HSE06 run on BaO8Sr2TiW (R3m) finished: calculated electronic band gap = 4.9 eV